GaN, F atom occupying a N lattice site, C1-symmetric defect with net charge 0 / r²SCAN / interatomic distance d_F–Ga from the defect F, averaged over 2 adjacent Ga atoms 1.946 angstrom / total spin magnetic moment 0 μ_B